Calculated properties

Within HSE06, Zr2GaC (P63/mmc) (remark: doubtful: it includes the strain energy of another functional's geometry) is found to have an energy relative to the R3m phase of -32.92 meV per atom.
Within PET-MAD-S 1.6+D3(BJ) (machine-learned potential), CuAu-ordered Ga₀.₅Al₀.₅N is found to have an energy relative to the R3m phase of -0.87 meV per atom.
Within TM, MgTe (Fm-3m) is found to have an energy relative to the R3m phase of -16.19 meV per atom.
r-BS (R3̄m) was studied in HSE06 (remark: doubtful: it includes the strain energy of another functional's geometry), where its energy relative to the R3m phase equals -5.05 meV per atom.
Within PET-MAD-S 1.6 (machine-learned potential), ordered Mg₀.₅Zn₀.₅S (P4̄m2) is found to have an energy relative to the R3m phase of -5.06 meV per atom.
Within PBEsol+D3(BJ), CuAu-ordered Ga₀.₅Al₀.₅As (P4̄m2) (remark: doubtful: it includes the strain energy of another functional's geometry) is found to have an energy relative to the R3m phase of 2.34 meV per atom.
ordered Ga₀.₅Al₀.₅P (P4̄m2) was studied in RPA@r2SCAN, where its energy relative to the R3m phase equals 2.59 meV per atom.
Nb₂GaC (R3̄m) was studied in AM05 (remark: doubtful: it includes the strain energy of another functional's geometry), where its energy relative to the R3m phase equals 78.04 meV per atom.